DFT results

Y4P2Se2S in No. 111
functional: LDA
remark: doubtful: it includes the strain energy of another functional's geometry
formation energy referenced to the P-43m phases of Y4P2Se3 and Y4P2S3: -2.766 meV atom⁻¹